Computed values

When Al1 Cu2 (P-3m1, #164) is calculated with r²SCAN, the formation energy from the elements is -0.22 eV/atom. Experiment gives Al1 Cu2 (phase not stated) a formation enthalpy of -16.5 kcal/mol (298 K).

When Co7 Ir1 Ni2 (C2/m, #12) is calculated with LDA, the net magnetization is 1.21 μB per atom.

When the (001) face of Nb2 Ta1 (I4/mmm, #139) (14.8 Å film) is calculated with rev-vdW-DF2, the work function φ is 3.84 eV.

We ran GGA-PBEsol on a (111)-oriented film of Fr2 I6 Pt1 (about 13 Å thick (on the ordered crystal's own axes)) and found that its calculated Eg^dir is 0.753 eV.

When the point defect Cr_Au in L10 AuCu (P4/mmm, #123) (1 in 16) is calculated with r²SCAN, the electronic density of states near the Fermi level (within about 0.4 eV) is 0.274 states/eV per atom, the electron spin polarization in an energy window around EF is -2.56 % and the largest single-site spin moment (m_max) is 3.759 Bohr magnetons.

When the (100) surface of Ti2Co2Cu (P4/mbm) (10.0 Å film) is calculated with r2SCAN+rVV10, the specific surface energy is 2.64 J m⁻².

When the point defect Mn_Si in hexagonal diamond Si (1 in 72) is calculated with M05, the total spin moment per cell is 3 Bohr magnetons and the largest single-site spin moment (m_max) is 3.614 Bohr magnetons.

We ran GGA-PBEsol on the (100) face of Fe2 Mn1 Ni3 (C2/m, #12) (11.1 Å film) (remark: doubtful) and found that its work function φ is 4.44 eV.

We ran r²SCAN on the (100) surface of GaAl2PAs2 (Immm) (7.2 Å film) and found that its mean nearest-neighbour distance is 2.402 Å, its film thickness measured between the outermost atomic centers is 6.232 Å and its closest atom–atom distance is 2.328 Å.

When the point defect As_Sn in Rh1 Sn2 (I4/mcm, #140) (6.25% As) is calculated with GGA-PBEsol, the electronic density of states near the Fermi level (within about 0.4 eV) is 0.394 states/eV per atom.

When the (010) surface of YSeO3F (P21/m) (3.5 Å film) is calculated with r2SCAN+D3(BJ)-ATM, the ionization energy is 6.56 eV.

When the (100) face of Cu1 La1 Ni1 Si2 (I-4m2, #119) (6.1 Å film) is calculated with r²SCAN, the specific surface energy is 1.56 J m⁻².